| Compound | Case | Theory | Remark | Surface density that minimises the energy per molecule, of the two values 2.25 and 3.38 [molecules/nm²] |
|---|---|---|---|---|
| adsorbate-free monoclinic ZrO₂(-111) surface | ordered monolayer of the phosphonic acid C6H6F9O3P (R-PO(OH)2 → RPO3H* + H*, R = 1H,1H,2H,2H-perfluorohexyl, H* on a surface anion) | BEEF-vdW on rev-vdW-DF2 geometries | this kind of calculation missed its lab check; at one density or more, protons moved, so the layer isn't quite the equation's product | 2.25 |